Formula  Symmetry  Functional  Remark  Result
K2Ti3O7  P21/m  HSE06  -  calculated band gap 4.76 eV
hexagonal AgGaAl6  No. 187  PBEsol  -  phonon-limited resistivity at 300 K along the best direction 6.95 μΩ cm; ratio of the highest to the lowest resistivity by direction 1.32; resistivity at 300 K of a square wire 8 nm wide 13.2 μΩ cm
Na3Sn2Bi  P4/mmm  r²SCAN+rVV10  -  width of the clear window above the lowest plasmon 0.00 eV; width of the hyperbolic range of photon energy 1.26 eV; chroma C* 4; lightness L* 87; redness a* 0.00; yellowness b* -4
hexagonal HfBeB  No. 194  anisotropic Eliashberg theory in PBEsol  -  superconducting temperature by anisotropic Eliashberg theory 0.6 K
Hf2CS MAX phase  -  PBEsol  -  resistivity at 300 K of a square wire 8 nm wide 35.1 μΩ cm
trigonal PdPo3Te2  No. 164  r²SCAN  -  width of the hyperbolic range of photon energy 0.00 eV; chroma C* 2; lightness L* 91; redness a* 2; yellowness b* 1; least plasma energy over polarisations 4.65 eV
ScRhZnSn  F-43m  r²SCAN  -  density 8.11 g/cm³; energy above competing phases 141 meV/atom; cohesive energy 4.11 eV/atom; states at Fermi level 0.40 per eV per atom
trigonal GaTeI  No. 164  HSE06  -  calculated least direct gap 1.60 eV
trigonal LuAg3Sc2S6  No. 162  r²SCAN  -  electronic permittivity 8.66
cubic BiPtTe  No. 198  r²SCAN+rVV10  -  width of the hyperbolic range of photon energy 0.00 eV; chroma C* 4; lightness L* 78; redness a* 2; yellowness b* -3; least plasma energy over polarisations 3.89 eV
Ca2PBr  R-3m  evGW0 from r²SCAN  -  least direct gap by evGW0 3.26 eV
tetragonal Ca3H4Br2  No. 139  r²SCAN+rVV10  or more  electron mass in the heaviest direction 50 mₑ; hole mass in the heaviest direction 50 mₑ